Relaxed structures from a DFT study of an O vacancy near the interface of amorphous La2O3 on amorphous SiO2

They can include metastable forms and reference structures, such as a clean host or a free molecule. Learned potentials proposed many of the starting structures, and made any amorphous part.

A periodic cell (La72O247Si70), relaxed in HSE06:
389
Lattice="11 11 0 -11 11 0 0 0 26.0342" pbc="T T T"
O 4.545 5.785 0.028
Si 1.294 14.919 0.041
Si 1.371 3.898 0.067
La -6.114 10.442 0.107
La 4.919 10.431 0.118
O -5.332 8.101 0.249
O 5.646 8.142 0.196
O 0.936 8.184 0.326
O 1.026 19.255 0.274
La -9.656 11.897 0.488
La 1.324 11.89 0.465
O -3.596 10.824 0.609
O 7.434 10.773 0.616
La -2.283 2.984 0.771
O -1.043 11.41 0.849
O 9.989 11.437 0.816
La -2.279 13.953 0.753
O 0.068 14.232 0.84
O 2.666 14.417 0.826
La -0.688 17.694 0.791
O 0.112 3.272 0.866
O 2.727 3.364 0.855
La -0.696 6.438 0.904
O -8.001 10.467 1.111
O 3.007 10.513 1.107
La 2.773 7.02 1.387
La 2.791 17.988 1.374
O -4.842 14.303 1.534
O 6.042 14.269 1.556
O -2.224 4.925 2.191
O -1.537 8.179 2.528
La 7.286 8.896 2.486
La -3.754 8.977 2.485
O 5.382 10.533 2.453
O -5.634 10.577 2.462
O 0.833 17.246 2.485
O 0.884 6.11 2.586
O -1.366 19.527 2.555
La -4.532 5.299 2.796
O 8.57 13.024 2.834
O 4.04 5.726 2.939
O -2.368 13.138 2.869
La -4.676 16.318 2.867
O 4.084 16.674 2.909
O -9.669 11.967 2.952
O 1.293 11.958 2.952
La 2.692 3.809 3.349
La 10.058 11 3.276
La -0.93 11.078 3.317
La 2.722 14.778 3.324
O -8.223 8.259 3.365
O 2.722 8.292 3.38
La -4.632 12.53 3.414
La 6.336 12.507 3.393
La -7.915 10.556 3.487
La 3.112 10.594 3.466
O -4.637 7.475 4.018
O 6.312 7.495 4.09
O 4.044 13.183 4.094
O -6.795 13.354 4.1
La -1.409 3.861 4.218
La 0.14 7.543 4.202
La 0.166 18.566 4.19
O -3.066 10.239 4.332
O 7.952 10.188 4.426
La -1.44 14.837 4.429
O -4.037 4.087 4.569
O -3.969 15.159 4.624
O 0.345 9.804 4.832
O 0.455 20.841 4.821
O 0.97 3.624 4.886
La -7.001 7.081 4.936
O 0.977 14.654 4.871
O -0.925 1.619 5.039
La 3.948 7.141 4.978
O -0.881 12.611 5.103
O 3.55 4.918 5.616
O -1.02 5.753 5.622
O 3.554 15.868 5.596
O 6.337 12.437 5.704
O -4.569 12.483 5.713
O -0.958 16.771 5.687
La 1.175 1.482 5.798
La 1.278 12.528 5.772
O -7.983 10.742 5.991
O 2.978 10.727 5.988
O 1.798 18.319 6.041
O 1.741 7.321 6.071
La -3.679 8.529 6.071
La 7.308 8.536 6.1
La -5.665 14.472 6.15
La 5.33 14.455 6.172
La 8.431 11.94 6.461
La -2.522 11.947 6.558
La 1.402 5.098 6.76
O -5.816 8.157 6.849
La 1.413 16.122 6.763
O 5.149 8.183 6.896
La 1.303 9.421 7.018
La 1.341 20.406 7.004
O -2.264 14.111 7.544
O -2.308 3.044 7.576
O -3.713 10.267 7.629
O 10.564 10.991 7.643
O 1.43 2.752 7.744
La -2.242 5.543 7.729
O 7.297 10.299 7.668
La -6.187 10.536 7.722
La 4.799 10.541 7.721
O -0.498 10.881 7.689
O 1.428 13.754 7.742
O -2.33 7.824 7.803
La -2.217 16.617 7.786
O -2.244 18.898 7.809
O -4.753 4.905 8.059
O -4.741 15.958 8.088
O -6.014 13.028 8.26
O 4.967 13.015 8.268
O -0.125 5.227 8.598
O -0.095 16.265 8.624
O -8.232 9.891 8.669
O 2.743 9.929 8.685
O 2.877 5.399 8.837
O 2.901 16.414 8.84
La -6.166 6.782 9.039
La 4.8 6.781 9.044
La 9.283 9.766 9.147
La -0.478 2.855 9.219
La -1.77 9.66 9.159
La -0.478 13.905 9.242
La 6.987 13.915 9.244
La -4.015 13.969 9.228
La -7.87 13.947 9.357
La 3.134 13.957 9.369
O -5.848 9.134 9.81
O 5.125 9.153 9.832
O 8.885 12.331 10.027
O -2.149 12.376 9.985
O -2.447 4.466 10.126
O -2.423 15.502 10.129
La 1.141 6.09 10.43
La 1.178 17.113 10.443
O -0.047 8.417 10.489
O 0.07 19.508 10.5
O 1.13 3.685 10.733
O 1.154 14.695 10.738
La -8.142 9.824 10.883
La 2.918 9.845 10.889
O -8.375 12.225 10.893
O 2.657 12.239 10.917
O -4.87 6.573 11.1
O 6.123 6.575 11.097
O 3.174 7.264 11.116
O 3.199 18.274 11.131
O -2.555 9.822 11.416
O 8.478 9.807 11.407
O -4.497 13.412 11.534
O -6.853 14.808 11.499
O 4.162 14.802 11.512
O 6.508 13.384 11.557
La -4.655 8.843 11.693
La 6.375 8.84 11.68
La -2.977 5.332 12.098
La -2.993 16.341 12.11
La -2.486 12.148 12.167
La 8.522 12.141 12.204
O -6.178 10.527 12.436
O 4.882 10.543 12.441
Si -5.635 14.174 12.381
Si 5.378 14.165 12.396
La 1.988 2.595 12.555
La -0.754 8.727 12.635
La 2.001 13.599 12.569
O -0.318 17.262 12.634
La -0.734 19.739 12.63
O -0.326 6.244 12.656
La 4.235 6.095 12.764
La 4.255 17.086 12.77
O 0.014 1.472 13.01
O -9.47 9.703 13.047
O 1.538 9.681 13.028
O 0.011 12.48 12.969
O -2.171 3.366 13.236
O 1.961 5.047 13.217
O -2.18 14.372 13.223
O -5.017 15.442 13.159
O 6.004 15.437 13.161
O 1.96 16.056 13.209
O -2.818 7.576 13.356
O -6.403 13.085 13.363
O 4.604 13.089 13.389
O -2.818 18.578 13.353
Si -6.287 11.483 13.704
Si 4.739 11.485 13.716
Si 0.582 5.61 13.84
Si 0.58 16.624 13.824
O -5.314 7.677 13.885
O 5.683 7.685 13.867
O -1.504 10.708 13.952
O 9.495 10.696 13.976
Si -0.414 0.785 14.424
O 3.314 11.198 14.441
Si -0.409 11.795 14.388
Si -8.972 10.2 14.484
Si 2.032 10.188 14.464
O -7.703 11.226 14.457
Si -3.867 7.736 14.591
Si 7.127 7.735 14.583
O -4.946 11.335 14.63
O -0.252 15.49 14.65
Si -1.546 3.488 14.707
O -0.236 4.466 14.667
O 6.073 11.349 14.658
Si -1.55 14.495 14.692
O 0.952 6.809 14.932
O 0.953 17.826 14.912
O -10.153 11.079 15.202
O 0.857 11.093 15.16
O -1.073 2.034 15.282
O -8.486 8.896 15.331
O 2.494 8.891 15.336
O -1.053 13.046 15.255
O 3.532 6.359 15.424
O 7.339 9.146 15.369
O -3.652 9.156 15.364
O 3.531 17.358 15.41
O -2.702 4.117 15.68
O -3.561 6.605 15.72
Si 2.23 7.361 15.745
O -2.71 15.107 15.672
O -3.578 17.591 15.701
Si 2.234 18.366 15.729
Si -4.295 10.528 15.885
Si 6.706 10.516 15.906
O -5.339 15.768 16.197
O 5.67 15.782 16.187
Si -3.731 5.15 16.375
Si -3.74 16.141 16.369
Si 4.248 5.425 16.604
O -3.179 11.436 16.631
Si 4.257 16.435 16.592
O 7.825 11.388 16.69
O -5.496 10.232 16.926
O 5.482 10.223 16.921
O 3.13 4.313 16.975
O 3.149 15.316 16.967
O 2.098 18.35 17.343
O 2.101 7.349 17.361
O 1.014 13.881 17.719
O 0.993 2.885 17.754
O 4.497 17.442 17.834
O 4.491 6.423 17.853
O -3.368 5.161 17.969
Si -2.686 12.165 17.98
Si 8.305 12.152 18.025
O -3.364 16.166 17.959
O -1.088 1.331 18.128
O -1.079 12.345 18.073
Si 2.4 3.539 18.194
O -3.396 13.605 18.18
O 7.596 13.598 18.167
Si 2.414 14.535 18.176
Si 3.345 7.435 18.412
Si 3.342 18.447 18.391
O -7.081 8.927 18.528
O 3.929 8.912 18.547
Si -5.795 9.883 18.464
Si 5.205 9.877 18.465
O -7.571 13.382 18.636
O 3.439 13.375 18.622
Si -0.213 13.547 18.727
Si -0.225 2.543 18.772
O -1.214 3.823 18.925
Si -2.834 3.938 18.888
O -1.189 14.837 18.873
Si -2.808 14.951 18.877
O -4.484 9.153 19.116
O 6.537 9.163 19.092
O -6.147 11.239 19.271
O 4.85 11.231 19.275
O -3.113 11.33 19.277
O 1.985 4.534 19.41
O 7.86 11.363 19.351
O 1.986 15.525 19.394
O 2.876 6.936 19.846
Si -7.21 12.321 19.796
Si 3.784 12.315 19.788
O 2.867 17.937 19.818
Si -3.367 9.936 20
Si 7.621 9.938 20.023
O 0.385 2.165 20.233
O -1.933 9.217 20.23
O 9.073 9.245 20.237
O 0.376 13.161 20.193
O -8.544 11.552 20.284
O 2.447 11.551 20.271
O -3.353 4.042 20.414
O -3.28 15.074 20.418
Si 2.525 16.538 20.53
Si 2.523 5.537 20.556
O -6.564 13.187 21.004
O 4.414 13.184 21.002
O 3.856 4.831 21.119
Si -9.865 12.018 21.109
Si 1.115 12.015 21.079
O 3.867 15.841 21.084
O 0.324 8.202 21.201
O 0.069 10.801 21.175
O 0.346 19.216 21.18
O 0.083 21.809 21.219
Si -0.732 9.416 21.321
Si -0.719 20.42 21.326
O -4.079 10.247 21.404
O 6.866 10.163 21.423
O 1.508 16.951 21.731
O 1.502 5.948 21.753
Si -6.556 14.546 21.874
Si 4.408 14.548 21.863
Si -3.536 3.816 21.997
Si -3.484 14.821 21.995
O -8.113 8.114 22.19
O 2.841 8.142 22.232
Si 1.367 18.51 22.224
Si 1.336 7.502 22.255
O -5.066 14.897 22.333
O 5.888 14.871 22.369
O -9.311 12.567 22.529
O 1.637 12.565 22.51
O -2.968 13.352 22.485
O 8.009 13.367 22.512
O -2.843 5.008 22.816
O -1.442 9.416 22.76
O -1.438 20.377 22.759
Si -4.664 10.125 22.867
Si 6.317 10.087 22.905
O -2.761 15.964 22.861
O -6.215 9.712 22.962
O 4.767 9.683 23.076
O -7.417 14.316 23.226
O 3.503 14.349 23.188
Si -7.096 8.418 23.387
Si 3.844 8.399 23.453
O 6.382 11.538 23.612
O -4.61 11.557 23.613
O -3.827 9.037 23.712
O 7.185 9.015 23.744
O 0.872 18.835 23.724
O -6.09 7.231 23.786
O 4.82 7.179 23.818
O 0.821 7.795 23.754
Si -8.492 13.191 23.789
Si 2.444 13.22 23.763
Si -2.25 8.713 23.939
Si -3.432 12.66 23.888
Si 7.547 12.65 23.905
O -2.014 7.138 24.018
Si -2.238 19.696 23.954
O -1.996 18.121 24.077
Si -2.704 5.687 24.277
Si -2.714 16.671 24.318
O -2.198 11.872 24.604
O 8.787 11.855 24.598
O 1.409 3 24.681
O -10.015 10.414 24.726
O 1.339 14.023 24.651
O 3.018 8.737 24.817
O -7.909 8.784 24.751
O 0.919 10.357 24.782
O -7.6 12.333 24.825
O 3.341 12.373 24.802
O -3.998 13.732 24.916
O 6.964 13.699 24.949
O -4.21 16.951 24.88
Si 1.398 19.91 24.896
O -4.151 5.977 24.981
Si 1.319 8.847 24.955
O -1.818 4.907 25.325
Si -5.5 6.844 25.273
Si 5.488 6.839 25.286
O -1.841 9.317 25.376
O 9.216 9.311 25.377
O -1.864 15.949 25.444
La -6.107 14.523 25.741
La 4.832 14.496 25.727
O 1.363 5.472 25.936
Si -2.169 10.832 25.901
Si 8.853 10.826 25.902
O 1.26 16.492 25.905
O 4.505 16.781 25.961
